Simulation summary

Q: What does HSE06 give for the neutral Ti vacancy in TiTaGe (No. 139) (30-atom supercell)?
A: The density of states within about 0.4 eV of the Fermi level is 0.508 states/eV per atom.

Task: estimate the r²SCAN result for Ti5NbZn6 (No. 71) (remark: doubtful).
Answer: bulk modulus 122 GPa

Q: What does PET-MAD-S 1.6+D3(BJ) (machine-learned potential) give for AgInTeSe (No. 24)?
A: The bulk modulus is 46 GPa.

Q: What does HSE06 give for Ta2Nb2Ru (No. 139)?
A: The density of states within about 0.2 eV of the Fermi level is 0.467 states/eV per atom.

Task: estimate the r²SCAN result for a (0001) thin film of Pt2Au (approximately 14 Å thick, {111} in cubic notation, with iridium replacing the outermost platinum).
Answer: density of states within about 0.2 eV of the Fermi level 1.521 states/eV per atom

Task: estimate the r²SCAN result for a (100) thin film of Co3Pt2Ni4 (thickness: approx. 11 Å, indexing: ordered cell, substitution: Ru for outermost Ni).
Answer: net magnetic moment 1.23 μB per atom

Q: What does r²SCAN+SOC give for a (11-20) slab of RuRh2Pd (No. 166) (6.7 Å thick) (remark: doubtful)?
A: The density of states within about 0.2 eV of the Fermi level is 1.401 states/eV per atom.

Q: What does MACE-MPA-0 (machine-learned potential) give for MnNi3TeSe3 (No. 160)?
A: The bulk modulus is 38 GPa.

Q: What does r²SCAN give for Mg4AgGa5 (No. 123)?
A: The volume is 18.0 Å³ per atom.

Task: estimate the HSE03 result for a (100) slab of HfTiB4 (No. 119) (6.4 Å thick).
Answer: work function 4.66 eV

Task: estimate the MGGAC result for As incorporated on the Si sublattice (site 2 of 3) in WGeSi (No. 42) (1 of 12 replaced).
Answer: density of states within about 0.4 eV of the Fermi level 0.164 states/eV per atom

Q: What does rVV10 give for a sheet of TaCoTe5 (Cmcm) (2 layers)?
A: The cleavage energy is 0.53 J/m².

Q: What does TM give for Cs2SnCl2At2 (I4/mmm)?
A: The hole mass (harmonic mean over directions) is 0.349 m_e.

Q: What does LDA give for a two-dimensional crystal of Sn3TeSeS4 (remark: doubtful)?
A: The electron affinity is 5.24 eV.

Task: estimate the MACE-MPA-0 (machine-learned potential) result for Br incorporated on the Te sublattice (site 1 of 3) in Ba2AlTe4 (No. 11) (1 of 16 replaced).
Answer: substitution energy -1.44 eV

Task: estimate the LDA result for Br incorporated on the Si sublattice in hexagonal WSi2 (No. 180) (1 of 18 replaced) (remark: doubtful: it includes the strain energy of another functional's geometry).
Answer: substitution energy 4.77 eV

Q: What does HSE06 give for Ta3W2N5 (Amm2)?
A: The density of states within about 0.4 eV of the Fermi level is 0.292 states/eV per atom.

Q: What does HSE06 give for CsNa2As (No. 59)?
A: The calculated widest gap near the Fermi level is 0.707 eV and the calculated gap between filled and empty levels is 0.707 eV.

Q: What does PBEsol give for Pd8SnPb3 (No. 6)?
A: The formation energy is -0.32 eV per atom.

Task: estimate the rev-vdW-DF2 result for BaGa2Si2 (Cmcm) (remark: doubtful: it includes the strain energy of another functional's geometry).
Answer: formation energy -0.33 eV per atom

Q: What does r²SCAN give for WPt2Cu (No. 123)?
A: The lattice constant a is 2.780 Å, the lattice constant c is 7.455 Å, the density is 18.37 g/cm³, the mean distance to the nearest neighbour is 2.692 Å and the shortest distance between two atoms is 2.675 Å.

Q: What does vdW-DF3-opt2 give for As substituting for Te (site 2 of 3) in Cd3SeTe2 (C222) (25% As)?
A: The calculated widest gap near the Fermi level is 0.264 eV and the calculated gap between filled and empty levels is 0.000 eV.

Task: estimate the rMS-RPBEl result for Pd incorporated on the Fe sublattice (12-fold site) in epsilon-Fe5Al8 (1 of 10 replaced) (remark: doubtful: it includes the strain energy of another functional's geometry).
Answer: substitution energy -0.73 eV

Task: estimate the LDA result for TiNb5Ge3 (No. 146) (remark: doubtful: it includes the strain energy of another functional's geometry).
Answer: formation energy -0.06 eV per atom